First-principles data

monoclinic Ni$_2$CoRuSi$_8$ (space group P2/m), (001) biaxial strain, ε = +1.2% | PBE | density of states within about 0.4 eV of the Fermi energy 0.302 states/eV per atom | E$_{strained}$ − E$_{unstrained}$ 3.044 meV atom⁻¹ | direction-averaged in-plane stress σ$_{ip}$ (positive for tension) 2.966 GPa
hexagonal Pt$_3$TaS$_6$Te$_2$ (space group P$\bar{6}$m2) | r2SCAN+rVV10 | density of states within about 0.4 eV of the Fermi energy 0.563 states/eV per atom
orthorhombic Al$_2$NiCo (space group Imm2) | PBE | density of states within about 0.4 eV of the Fermi energy 0.541 states/eV per atom | spin polarisation in the vicinity of the Fermi level -1.40 % | highest spin magnetic moment among all atomic sites 0.495 μ_B
trigonal Mo$_2$Ti$_2$S$_3$Se$_5$ (space group P3m1), cell parameters taken from W$_2$Mo$_2$S$_3$Se$_5$ | LDA | density of states within about 0.4 eV of the Fermi energy 0.323 states/eV per atom
rhombohedral antimony | LDA (remark: doubtful) | density of states within about 0.4 eV of the Fermi energy 0.185 states/eV per atom
Bi (space group P4/nmm) | PW91 (remark: doubtful) | density of states within about 0.4 eV of the Fermi energy 0.593 states/eV per atom
monoclinic Ni$_2$CoB$_3$ (space group C2/m), at 6 GPa | r2SCAN | density of states within about 0.4 eV of the Fermi energy 0.333 states/eV per atom
Ti3NbCo8 (space group P-4m2), +2% uniaxial strain along [110] | PW91 | density of states within about 0.4 eV of the Fermi energy 1.426 states/eV per atom
Ta3NbIr8 (space group P3m1), on the lattice of Ta3NbCo8 | PBEsol | density of states within about 0.4 eV of the Fermi energy 0.740 states/eV per atom
monoclinic Ti$_2$ZrN$_3$ (space group C2/m) | PBEsol | density of states within about 0.4 eV of the Fermi energy 0.389 states/eV per atom
rhombohedral Co$_4$NbTa (space group R$\bar{3}$m), -3% strain along [1$\bar{1}$00], no Poisson relaxation | PBEsol | density of states within about 0.4 eV of the Fermi energy 1.407 states/eV per atom | highest spin magnetic moment among all atomic sites 0.001 μ_B | E$_{strained}$ − E$_{unstrained}$ 17.17 meV atom⁻¹ | σ (uniaxial, tension positive) -15.33 GPa
monoclinic NbTi$_3$O$_8$ (space group P2/m) | r2SCAN (remark: doubtful) | density of states within about 0.4 eV of the Fermi energy 0.312 states/eV per atom
orthorhombic NbTa$_2$N$_3$ (space group Pmm2), +3% strain along [010], no Poisson relaxation | PBEsol | density of states within about 0.4 eV of the Fermi energy 0.124 states/eV per atom | E$_{strained}$ − E$_{unstrained}$ 15.86 meV atom⁻¹ | σ (uniaxial, tension positive) 15.25 GPa
monoclinic PbSi$_3$C$_2$Ge$_2$ (space group Pm), +2% strain along [001], no Poisson relaxation | PBEsol | density of states within about 0.4 eV of the Fermi energy 0.208 states/eV per atom
cubic CoFeSi$_4$ (space group Fd$\bar{3}$m) | PBE | density of states within about 0.4 eV of the Fermi energy 0.572 states/eV per atom | relative energy vs. R$\bar{3}$m ordering 0.469 meV atom⁻¹
monoclinic ZrSnSe$_3$Te (space group P2$_1$/m) | PBE+D3(BJ) | density of states within about 0.4 eV of the Fermi energy 0.292 states/eV per atom
ZrTi7Si8 (space group Pmmm), -1% uniaxial strain along [100] | PBE | density of states within about 0.4 eV of the Fermi energy 0.562 states/eV per atom
Hf5TaN6 (space group Amm2), -1.6% biaxial strain in the (001) plane | PBE | density of states within about 0.4 eV of the Fermi energy 0.267 states/eV per atom | direction-averaged in-plane stress σ$_{ip}$ (positive for tension) -10.29 GPa
orthorhombic Mo$_3$TaS$_8$ (space group Imm2), uniaxial [001] strain of -1% | vdW-DF (remark: doubtful) | density of states within about 0.4 eV of the Fermi energy 0.243 states/eV per atom
Mo3AlC2 (space group P63/mmc), +2.4% biaxial strain in the (0001) plane | r2SCAN | density of states within about 0.4 eV of the Fermi energy 0.711 states/eV per atom | E$_{strained}$ − E$_{unstrained}$ 16.57 meV atom⁻¹ | direction-averaged in-plane stress σ$_{ip}$ (positive for tension) 8.346 GPa
monoclinic Ti$_3$ZrHf$_2$H$_6$ (space group Pm) | SCAN | density of states within about 0.4 eV of the Fermi energy 0.519 states/eV per atom
CrTiCP (space group Pm) | r2SCAN | density of states within about 0.4 eV of the Fermi energy 0.627 states/eV per atom
tetragonal AlMn$_2$V (space group P4$_2$/mmc) | LDA (remark: doubtful) | density of states within about 0.4 eV of the Fermi energy 0.817 states/eV per atom | highest spin magnetic moment among all atomic sites 1.195 μ_B [experiment: AlMn2V (L21, Fm-3m): ordered moment = 1.5 μB (for Mn, 298 K, neutron powder diffraction)]
MoB2 (space group P63/mmc) | PBE | density of states within about 0.4 eV of the Fermi energy 0.292 states/eV per atom